1. C4H6N2O3 (P2_12_12_1, No. 19): r2SCAN+rVV10 formation energy -0.3 eV/atom
2. CeSmN2 (R-3m, No. 166): r²SCAN resistivity times mean free path along worst axis 38.0 ×10⁻¹⁶ Ω m²
3. NH4Zn(HPO4)(H2PO4) (P2_1/c, No. 14): r2SCAN+rVV10 shifted to the HSE06 gap refractive index at long wavelengths 1.54, electronic permittivity 2.38, refractive index at 589 nm 1.55, birefringence at long wavelengths 0.036, birefringence at 589 nm 0.037, Abbe number 83
4. Rb3IO5 (Cmcm): r²SCAN mean Bader basin volume (Rb) 25.8 Å³, mean Bader basin volume (I) 10.8 Å³, mean Bader basin volume (O) 17.3 Å³